Relaxed structures from a DFT study of interstitial O near the interface of amorphous HfO2 on amorphous Al2O3

They can include metastable forms and reference structures, such as a clean host or a free molecule. Learned potentials proposed many of the starting structures, and made any amorphous part.

A periodic cell (Al52Hf40O159, charge +2), relaxed in r2SCAN:
251
Lattice="11 0 0 0 11 0 0 0 23.3476" pbc="T T T"
Al 3.304 7.172 0.059
O 0.751 4.517 0.159
Hf 0.048 6.561 0.247
Hf 4.704 2.277 0.439
Hf 1.202 9.508 0.371
O 9.67 3.085 0.528
O 2.426 0.171 0.562
O 3.749 5.467 0.568
O 7.119 7.282 0.602
Hf 8.18 1.833 0.817
Hf 4.529 9.998 1.02
Hf 8.087 8.948 1.127
O 1.741 7.611 1.203
O 10.075 8.242 1.171
O 4.426 7.836 1.365
O 8.598 10.974 1.484
O 7.478 5.01 1.602
O 0.98 1.942 1.683
O 5.073 3.752 1.936
Hf 5.371 5.82 1.852
O 6.322 9.819 1.856
O 4.429 1.137 2.014
O 10.198 5.662 2.035
Hf 0.071 3.772 2.147
O 0.901 9.858 2.382
O 7.085 1.772 2.625
O 3.454 9.94 2.712
Hf 2.339 0.719 2.759
O 1.666 4.408 3.022
Hf 2.927 8 3.11
Hf 10.707 8.287 3.164
O 8.458 9.035 3.203
Hf 8.447 5.283 3.349
O 3.947 6.292 3.369
Hf 7.377 10.898 3.397
O 6.611 6.484 3.513
Hf 5.28 2.636 3.641
O 9.551 3.5 3.551
O 1.227 7.131 3.736
O 3.473 1.82 4.126
O 9.456 6.968 4.211
O 7.067 3.967 4.334
O 1.237 0.861 4.431
O 8.979 0.555 4.484
O 4.49 4.236 4.575
Hf 2.576 5.16 4.574
Hf 7.503 7.942 4.766
O 6.409 9.757 4.824
Hf 8.404 2.504 5.025
O 3.24 8.448 5.028
O 10.811 9.129 4.997
O 6.451 1.538 5.102
Hf 10.765 0.091 5.476
O 1.849 3.529 5.547
Hf 5.752 5.555 5.539
O 7.796 6.004 5.7
O 5.774 7.556 5.891
O 4.108 0.214 6.124
Hf 2.599 1.646 6.061
O 1.407 6.079 6.105
Hf 10.553 7.201 6.146
Hf 4.647 9.258 6.079
O 10.31 2.079 6.182
O 10.109 5.139 6.172
O 8.621 8.563 6.287
O 3.893 5.652 6.666
O 1.414 0.034 6.832
O 4.261 2.757 6.825
O 8.157 3.199 6.873
Hf 0.677 4.157 7.049
Hf 5.65 1.239 7.078
O 7.748 0.84 7.412
O 6.34 5.026 7.444
O 0.916 8.196 7.396
O 9.91 10.636 7.423
Hf 8.423 5.115 7.475
Hf 7.924 9.86 7.579
Hf 2.603 6.949 7.719
O 5.88 10.158 7.725
O 1.627 2.46 7.872
O 9.561 6.885 7.946
O 3.712 8.711 7.904
Hf 9.425 1.805 8.051
Hf 4.748 4.176 8.295
O 10.066 3.864 8.44
Hf 0.672 9.978 8.362
O 1.549 5.326 8.472
O 5.964 2.465 8.644
O 3.951 0.939 8.853
O 4.087 5.977 9.281
O 10.995 0.837 9.397
O 8.399 9.348 9.399
Hf 4.297 10.021 9.469
Hf 2.125 1.685 9.703
O 3.365 3.467 9.746
O 8.191 5.453 9.654
O 2.135 10.403 9.744
Hf 9.494 7.441 9.892
O 0.016 8.721 9.941
O 8.889 2.196 9.973
O 2.244 7.318 10.026
O 5.78 8.559 10.051
O 5.74 4.13 10.344
Hf 2.274 5.21 10.342
O 5.841 0.117 10.484
Hf 5.271 2.1 10.515
O 0.915 3.686 10.544
Hf 9.691 4.018 10.509
Hf 4.502 7.206 10.875
Al 6.985 5.101 11.004
O 10.54 6.032 10.954
Hf 7.21 9.715 11.067
Hf 10.13 0.854 11.318
O 3.57 1.474 11.324
O 3.636 9.026 11.269
Hf 1.523 8.935 11.403
O 8.406 7.935 11.492
O 1.181 1.404 11.698
O 8.146 0.4 11.813
O 6.238 6.482 11.858
O 8.286 4.45 11.993
O 3.267 5.953 12.036
O 10.158 2.752 12.101
O 10.882 10.094 12.105
Al 0.877 3.159 12.258
O 6.29 2.387 12.646
Al 10.76 6.277 12.726
Al 2.676 1.2 12.814
O 1.118 7.45 12.827
O 5.925 3.818 12.863
Al 7.478 7.335 12.923
O 6.796 9.085 12.961
O 0.664 4.788 13.058
O 2.049 10.383 13.183
Al 8.029 1.403 13.341
O 2.218 2.914 13.403
O 9.084 6.321 13.506
Al 2.735 6.581 13.644
O 9.76 0.751 13.671
O 4.112 0.635 13.794
Al 8.434 4.565 13.859
Al 0.256 10.647 13.855
O 6.602 4.442 13.964
O 3.516 8.165 13.997
O 8.607 2.837 14.257
Al 3.462 9.955 14.253
O 6.92 0.507 14.441
O 4.372 5.893 14.51
Al 6.816 9.722 14.605
Al 1.501 4.056 14.693
O 6.747 7.258 14.681
Al 5.349 1.255 14.837
O 0.834 1.163 14.861
Al 10.188 2.106 14.89
Al 4.899 7.556 15.025
O 1.935 5.798 15.087
Al 5.293 4.634 15.21
O 5.159 9.512 15.238
O 10.76 9.623 15.211
O 10.785 3.813 15.29
O 5.096 2.905 15.433
O 8.174 9.185 15.591
O 8.354 5.204 15.741
O 2.894 10.624 15.805
Al 8.173 7.289 15.872
O 2.307 3.127 16.025
Al 2.126 1.248 16.07
O 9.949 7.06 16.184
O 9.609 1.207 16.302
Al 9.295 10.401 16.336
Al 10.181 5.157 16.409
Al 0.025 8.438 16.502
O 5.169 0.797 16.653
O 4.38 7.48 16.709
Al 2.162 6.199 16.833
O 5.834 4.897 16.92
Al 4.301 10.211 16.932
Al 5.445 2.465 17.163
O 1.599 7.89 17.155
Al 7.627 4.621 17.314
O 7.19 2.804 17.368
O 0.64 5.467 17.367
O 7.37 7.208 17.494
Al 8.507 1.657 17.57
O 10.308 9.682 17.631
O 7.981 10.982 17.603
O 2.521 1.485 17.764
Al 2.513 3.337 17.796
O 9.49 4.297 17.861
O 3.181 5.16 17.864
Al 5.658 7.714 17.861
O 5.591 9.475 18.026
O 3.011 10.038 18.24
O 4.386 3.137 18.44
Al 4.888 5.022 18.482
Al 2.127 8.629 18.688
Al 7.003 10.191 18.787
O 1.14 3.526 18.949
O 9.129 2.036 19.142
Al 0.134 5.053 19.066
O 7.598 5.112 19.058
O 5.332 6.631 19.195
Al 10.684 10.356 19.236
Al 2.676 0.474 19.296
Al 8.029 6.919 19.28
O 9.765 6.784 19.48
O 0.848 0.612 19.562
Al 8.795 3.823 19.577
O 7.714 8.796 19.564
O 0.669 8.961 19.653
O 1.143 6.24 19.968
O 3.058 7.918 19.973
O 6.708 0.438 20.077
Al 0.981 2.293 20.21
O 2.735 1.989 20.298
O 5.329 4.456 20.267
Al 3.959 3.212 20.424
O 9.435 10.762 20.389
Al 8.27 1.284 20.549
O 10.245 4.219 20.534
Al 0.01 7.532 20.452
O 3.78 10.647 20.576
Al 2.695 6.316 20.819
O 7.821 3.042 20.859
Al 5.718 6.095 21.009
O 7.298 6.927 21.033
O 2.978 4.537 21.155
Al 3.986 8.885 21.171
Al 5.301 0.294 21.27
Al 7.273 8.66 21.281
O 5.071 2.242 21.428
O 5.69 9.362 21.509
Al 6.382 3.49 21.664
O 4.329 6.975 21.749
O 0.47 2.419 21.919
Al 9.554 10.62 22.143
O 0.047 8.074 22.157
O 8.495 1.012 22.313
Al 10.369 3.877 22.36
O 6.365 5.092 22.44
O 1.94 6.364 22.456
O 8.405 9.306 22.47
O 9.442 5.538 22.73
O 3.128 8.975 22.812
Al 2.51 4.572 22.935
O 0.095 10.952 22.888
O 5.196 0.375 23.047
O 2.832 2.803 23.246
Al 1.349 1.559 23.292
O 6.634 2.717 23.306
Al 7.771 5.745 23.326

A periodic cell (Al52Hf40O159, charge +1, net moment 1 μB), relaxed in r2SCAN:
251
Lattice="11 0 0 0 11 0 0 0 23.3476" pbc="T T T"
Al 7.776 5.733 0
Al 3.307 7.155 0.036
O 0.749 4.506 0.16
Hf 0.049 6.543 0.257
Hf 1.189 9.483 0.338
Hf 4.689 2.279 0.446
O 9.666 3.074 0.521
O 3.754 5.444 0.546
O 2.419 0.151 0.559
O 7.104 7.251 0.651
Hf 8.164 1.835 0.822
Hf 4.498 9.988 1.002
Hf 8.056 8.937 1.091
O 1.74 7.597 1.191
O 10.036 8.211 1.162
O 4.409 7.821 1.355
O 8.583 10.975 1.496
O 7.473 4.968 1.605
O 0.969 1.918 1.684
Hf 5.357 5.805 1.847
O 6.304 9.818 1.812
O 4.405 1.124 2.022
O 5.058 3.739 1.966
O 10.178 5.623 2.033
Hf 0.045 3.745 2.14
O 0.871 9.853 2.357
O 7.059 1.759 2.646
O 3.434 9.912 2.718
Hf 2.321 0.695 2.755
O 1.647 4.388 3.008
Hf 2.88 7.974 3.101
Hf 10.648 8.335 3.148
O 8.427 9.022 3.181
Hf 8.437 5.257 3.342
O 3.896 6.259 3.338
Hf 7.357 10.875 3.375
O 9.525 3.462 3.541
O 6.584 6.438 3.516
Hf 5.263 2.603 3.662
O 1.149 7.164 3.707
O 3.436 1.822 4.12
O 9.41 6.961 4.19
O 1.226 0.813 4.446
O 7.059 3.959 4.359
O 8.935 0.532 4.509
O 4.489 4.217 4.592
Hf 2.577 5.094 4.555
Hf 7.454 7.923 4.744
O 6.317 9.712 4.722
Hf 8.361 2.487 5.047
O 3.188 8.38 5.047
O 10.751 9.138 4.994
O 6.425 1.535 5.167
Hf 10.726 0.086 5.495
O 1.831 3.484 5.539
Hf 5.76 5.52 5.577
O 7.771 6.018 5.736
O 5.724 7.523 5.87
O 1.386 6.051 6.04
Hf 4.626 9.253 6.023
O 4.13 0.212 6.059
Hf 2.583 1.593 6.06
O 10.084 5.098 6.139
Hf 10.531 7.178 6.089
O 10.274 2.06 6.194
O 8.541 8.607 6.247
O 3.867 5.59 6.685
O 4.25 2.754 6.838
O 1.392 10.997 6.846
O 8.115 3.167 6.902
Hf 0.637 4.121 7.03
Hf 5.601 1.217 7.193
O 0.899 8.2 7.322
O 9.884 10.619 7.435
O 6.306 4.99 7.499
Hf 8.43 5.101 7.493
O 7.685 0.823 7.568
Hf 2.558 6.951 7.61
Hf 7.913 9.832 7.623
O 5.858 10.092 7.685
O 1.615 2.436 7.836
O 9.581 6.93 7.867
O 3.691 8.676 7.866
Hf 9.399 1.8 8.085
Hf 4.638 4.154 8.267
O 10.059 3.812 8.434
O 1.502 5.346 8.42
Hf 0.654 9.938 8.368
O 3.856 0.782 8.64
O 5.842 2.496 8.805
O 3.964 6.05 9.323
O 10.997 0.82 9.379
O 8.429 9.25 9.408
Hf 4.297 9.942 9.429
Hf 2.177 1.657 9.628
O 8.357 5.488 9.555
O 3.26 3.538 9.681
O 2.117 10.355 9.765
Hf 9.398 7.3 9.886
O 1.94 7.405 9.865
O 8.847 2.184 10.007
O 5.837 8.491 10.031
O 0.031 8.609 9.963
Hf 2.159 5.212 10.317
O 5.861 0.038 10.433
O 0.845 3.707 10.527
Hf 9.541 4.05 10.549
O 5.798 4.213 10.564
Hf 5.475 2.033 10.771
Hf 4.695 7.103 10.916
O 10.542 6.003 11.004
Hf 7.26 9.666 11.096
O 3.65 1.413 11.196
O 3.63 8.845 11.155
Hf 10.191 0.873 11.304
Hf 1.519 8.946 11.442
O 8.402 7.898 11.525
O 1.256 1.431 11.63
O 4.867 3.968 11.747
O 8.284 0.272 11.786
O 3.138 6.136 11.934
O 10.17 2.742 12.122
O 8.223 4.421 12.083
O 6.205 6.475 12.101
O 10.966 10.127 12.106
Al 0.889 3.171 12.235
Al 6.485 4.699 12.226
O 6.496 2.09 12.6
Al 2.74 1.207 12.728
Al 10.759 6.274 12.77
O 1.08 7.493 12.863
Al 7.534 7.344 13.012
O 6.829 9.106 13.006
O 0.718 4.799 13.061
O 2.136 10.431 13.2
Al 8.123 1.361 13.313
O 2.272 2.915 13.354
O 4.252 0.654 13.621
O 9.106 6.322 13.57
Al 2.735 6.648 13.627
O 9.836 0.757 13.678
Al 0.332 10.687 13.885
O 6.639 4.599 13.986
Al 8.416 4.551 14.034
O 3.559 8.218 13.983
Al 5.629 1.594 14.118
O 8.642 2.809 14.312
Al 3.603 10.035 14.271
O 4.382 5.869 14.433
O 7.007 0.511 14.497
Al 1.549 4.109 14.674
Al 6.835 9.749 14.671
O 6.778 7.31 14.754
O 0.886 1.212 14.875
Al 10.232 2.126 14.92
Al 4.915 7.535 15.006
O 1.965 5.862 15.073
Al 5.361 4.612 15.162
O 10.833 9.649 15.221
O 10.842 3.84 15.312
O 5.184 9.51 15.299
O 5.208 2.79 15.384
O 8.229 9.203 15.617
O 8.458 5.213 15.83
O 3.087 10.833 15.776
Al 8.214 7.326 15.92
Al 2.204 1.362 16.041
O 2.41 3.215 15.99
O 9.989 7.097 16.224
O 9.673 1.221 16.337
Al 9.332 10.423 16.369
Al 10.263 5.2 16.452
Al 0.072 8.464 16.513
O 4.306 7.324 16.663
Al 2.305 6.274 16.819
O 5.848 4.896 16.892
Al 4.343 10.316 17.014
Al 5.519 2.386 17.16
O 1.638 7.932 17.162
Al 7.636 4.666 17.336
O 5.332 0.712 17.389
O 7.258 2.855 17.351
O 0.752 5.509 17.354
O 7.354 7.178 17.495
Al 8.527 1.664 17.572
O 10.357 9.698 17.644
O 8.022 10.987 17.612
O 2.503 1.56 17.748
Al 2.552 3.4 17.787
Al 5.603 7.616 17.814
O 3.208 5.179 17.911
O 9.62 4.387 17.959
O 5.511 9.329 18.025
O 2.956 10.081 18.204
O 4.425 3.164 18.421
Al 4.917 4.976 18.474
Al 2.119 8.667 18.702
Al 6.842 10.284 18.684
O 1.186 3.544 18.958
Al 0.177 5.04 19.03
O 9.128 2.065 19.149
O 7.624 5.133 19.073
O 5.322 6.586 19.186
Al 10.696 10.383 19.248
Al 2.691 0.516 19.256
Al 8.002 6.994 19.279
O 9.718 6.915 19.527
O 7.631 8.887 19.504
O 0.86 0.643 19.552
Al 8.829 3.854 19.601
O 0.687 8.999 19.698
O 1.117 6.261 19.972
O 3.066 7.921 19.955
O 6.702 0.445 20.105
Al 1.005 2.309 20.209
O 2.759 1.994 20.301
O 5.364 4.441 20.288
Al 3.986 3.213 20.401
O 9.454 10.792 20.406
Al 8.266 1.29 20.546
Al 0.006 7.565 20.471
O 3.781 10.647 20.549
O 10.282 4.239 20.557
Al 2.69 6.312 20.791
O 7.856 3.062 20.894
Al 5.725 6.103 20.999
O 7.264 6.997 21.013
O 2.988 4.534 21.136
Al 7.248 8.74 21.212
Al 3.982 8.894 21.155
Al 5.285 0.312 21.27
O 5.073 2.251 21.444
O 5.663 9.384 21.559
Al 6.391 3.5 21.665
O 4.322 6.971 21.737
O 0.478 2.411 21.919
O 0.082 8.095 22.19
Al 9.544 10.634 22.15
O 8.472 1.013 22.329
Al 10.374 3.87 22.354
O 6.387 5.11 22.436
O 1.938 6.346 22.443
O 8.391 9.311 22.449
O 9.44 5.543 22.738
O 3.113 8.966 22.797
Al 2.505 4.559 22.91
O 0.082 10.958 22.904
O 5.161 0.388 23.053
O 2.82 2.793 23.248
Al 1.341 1.541 23.29
O 6.62 2.73 23.323

A periodic cell (Al52Hf40O159), relaxed in r2SCAN:
251
Lattice="11 0 0 0 11 0 0 0 23.3476" pbc="T T T"
Al 7.795 5.744 0.005
Al 3.316 7.157 0.02
O 0.765 4.512 0.166
Hf 0.055 6.543 0.272
Hf 1.198 9.484 0.323
O 2.424 0.154 0.538
Hf 4.692 2.288 0.452
O 9.675 3.079 0.517
O 3.754 5.444 0.532
O 7.128 7.263 0.64
Hf 8.165 1.853 0.838
Hf 4.49 9.991 0.985
Hf 8.061 8.947 1.089
O 1.763 7.603 1.152
O 10.032 8.2 1.167
O 4.417 7.808 1.346
O 8.582 10.991 1.496
O 7.466 4.964 1.592
O 0.972 1.927 1.665
Hf 5.342 5.794 1.847
O 6.297 9.823 1.786
O 4.387 1.13 2.022
O 5.038 3.742 1.964
O 10.162 5.606 2.018
Hf 0.042 3.744 2.163
O 0.854 9.86 2.333
O 7.021 1.765 2.63
Hf 2.273 0.679 2.749
O 3.415 9.905 2.679
O 1.622 4.396 3.037
Hf 2.871 7.956 3.065
Hf 10.629 8.355 3.163
O 8.399 9.034 3.175
Hf 8.417 5.255 3.336
O 3.893 6.247 3.364
Hf 7.315 10.885 3.362
O 9.497 3.46 3.545
O 6.568 6.444 3.476
O 1.125 7.166 3.625
Hf 5.197 2.583 3.66
O 3.36 1.811 4.102
O 9.384 6.954 4.173
O 7.01 3.975 4.325
O 1.119 0.85 4.404
O 8.859 0.563 4.511
O 4.424 4.176 4.599
Hf 2.522 5.119 4.623
Hf 7.398 7.927 4.713
O 6.278 9.728 4.702
O 3.097 8.428 4.983
O 10.702 9.155 4.989
Hf 8.28 2.514 5.054
O 6.349 1.547 5.155
Hf 10.643 0.103 5.491
Hf 5.681 5.535 5.518
O 1.736 3.484 5.556
O 7.705 6.032 5.72
O 5.645 7.537 5.789
O 4.049 0.216 6.018
Hf 2.491 1.59 6.046
O 1.254 6.113 6.004
Hf 4.542 9.253 5.984
Hf 10.417 7.169 6.108
O 9.972 5.052 6.193
O 8.488 8.576 6.219
O 10.148 2.073 6.27
O 3.735 5.634 6.573
O 1.276 0.022 6.807
O 4.115 2.744 6.852
O 7.961 3.169 6.901
Hf 0.502 4.002 7.053
Hf 5.457 1.238 7.199
O 6.186 5.031 7.426
O 0.728 8.257 7.367
O 9.728 10.637 7.368
Hf 8.305 5.096 7.517
Hf 2.377 6.968 7.637
Hf 7.806 9.805 7.574
O 5.763 10.008 7.626
O 7.489 0.809 7.662
O 3.582 8.671 7.796
O 1.577 2.36 7.892
O 9.486 6.9 7.868
Hf 9.181 1.79 8.147
Hf 4.487 4.288 8.255
O 1.394 5.246 8.341
Hf 0.508 10.02 8.385
O 9.944 3.711 8.483
O 3.874 0.668 8.589
O 5.65 2.599 8.815
O 3.762 6.172 9.121
O 8.28 9.137 9.32
O 10.58 0.783 9.406
Hf 4.274 9.808 9.371
Hf 2.486 1.742 9.647
O 8.341 5.501 9.578
O 3.124 3.678 9.709
O 2.049 10.337 9.73
O 1.659 7.295 9.797
O 8.168 2.453 9.927
Hf 9.424 7.329 9.865
O 5.821 8.396 10.049
O 10.772 8.937 10.014
O 5.482 4.947 10.114
Hf 1.965 5.331 10.296
O 5.941 10.931 10.277
Hf 9.488 4.021 10.54
Hf 6.153 1.905 10.607
O 0.664 3.815 10.581
Hf 4.756 6.878 10.809
O 10.519 6.053 11.031
O 3.574 8.69 11.017
O 3.978 1.564 11.141
O 5.651 3.94 11.142
Hf 7.254 9.569 11.064
Hf 1.519 8.747 11.232
Hf 10.37 0.509 11.376
O 1.402 1.424 11.471
O 8.409 7.873 11.517
O 8.347 0.238 11.699
O 10.074 2.467 11.921
O 3.228 5.992 11.912
Al 0.802 3.075 12.184
O 8.385 4.485 12.197
O 6.262 6.444 12.171
Al 6.668 4.726 12.328
O 0.164 9.957 12.319
Al 2.969 1.264 12.616
O 6.692 2.209 12.63
Al 10.771 6.24 12.793
O 1.185 7.359 12.812
Al 7.581 7.359 13.042
O 6.896 9.113 13.023
O 0.53 4.659 13.124
Al 8.352 1.435 13.241
O 2.228 2.874 13.309
O 2.296 10.63 13.29
O 4.474 0.681 13.567
Al 2.829 6.651 13.582
O 10.006 0.724 13.694
O 9.151 6.4 13.654
O 3.648 8.245 13.962
Al 0.543 10.683 13.997
Al 5.82 1.632 14.097
O 6.735 4.558 14.065
Al 8.536 4.572 14.112
Al 3.746 10.106 14.248
O 8.841 2.834 14.314
O 4.467 5.863 14.43
O 7.202 0.551 14.454
Al 1.579 4.082 14.651
Al 6.945 9.805 14.659
O 6.842 7.296 14.779
O 0.955 1.21 15.029
Al 10.353 2.105 15.015
O 2.032 5.842 15.023
Al 4.994 7.551 14.981
Al 5.417 4.606 15.2
O 5.3 9.536 15.296
O 10.948 9.648 15.294
O 5.316 2.763 15.416
O 10.953 3.801 15.455
O 8.315 9.206 15.614
O 3.272 10.918 15.772
O 8.553 5.197 15.872
Al 8.294 7.336 15.914
Al 2.348 1.406 16.046
O 2.55 3.246 15.961
O 10.057 7.09 16.27
O 9.721 1.205 16.381
Al 9.405 10.414 16.4
Al 10.355 5.202 16.498
O 4.357 7.322 16.634
Al 0.135 8.452 16.564
Al 2.403 6.285 16.78
O 5.916 4.913 16.912
Al 4.425 10.329 17.029
Al 5.598 2.368 17.195
O 1.715 7.932 17.169
O 7.33 2.87 17.376
Al 7.694 4.689 17.361
O 0.857 5.521 17.362
O 5.456 0.689 17.505
O 7.416 7.181 17.49
Al 8.578 1.658 17.604
O 8.075 10.983 17.632
O 10.393 9.672 17.692
O 2.607 1.597 17.755
Al 2.626 3.433 17.77
Al 5.658 7.604 17.79
O 3.29 5.192 17.902
O 9.714 4.43 18.018
O 5.542 9.308 18.023
O 2.997 10.104 18.182
O 4.499 3.17 18.429
Al 4.985 4.979 18.49
Al 2.18 8.683 18.702
Al 6.834 10.333 18.67
O 1.267 3.551 18.957
Al 0.264 5.037 19.034
O 7.682 5.152 19.091
Al 2.739 0.533 19.248
O 9.178 2.091 19.173
O 5.381 6.596 19.18
Al 8.035 7.039 19.286
Al 10.744 10.389 19.273
O 0.903 0.666 19.523
O 7.63 8.924 19.501
Al 8.893 3.886 19.628
O 9.74 6.999 19.558
O 0.766 9.026 19.727
O 3.129 7.925 19.94
O 1.157 6.291 19.961
O 6.742 0.468 20.124
Al 1.05 2.32 20.209
O 2.799 1.994 20.319
O 5.401 4.457 20.293
Al 4.022 3.22 20.4
O 9.5 10.816 20.422
Al 0.054 7.593 20.484
O 3.827 10.653 20.529
Al 8.303 1.312 20.562
O 10.354 4.261 20.571
Al 2.73 6.321 20.783
O 7.909 3.093 20.917
Al 5.764 6.12 21.002
O 7.292 7.023 21.016
O 3.017 4.54 21.122
Al 7.274 8.766 21.208
Al 4.021 8.904 21.151
Al 5.317 0.331 21.275
O 5.113 2.262 21.434
O 5.69 9.401 21.579
Al 6.425 3.512 21.673
O 4.351 6.974 21.734
O 0.498 2.413 21.912
O 0.111 8.114 22.205
Al 9.555 10.654 22.165
O 8.48 1.028 22.341
Al 10.398 3.876 22.365
O 6.414 5.125 22.432
O 1.952 6.345 22.42
O 8.414 9.327 22.449
O 9.456 5.55 22.732
O 3.136 8.972 22.778
Al 2.511 4.563 22.896
O 0.094 10.973 22.907
O 5.161 0.405 23.052
O 2.831 2.798 23.23
Al 1.353 1.544 23.281
O 6.625 2.742 23.327
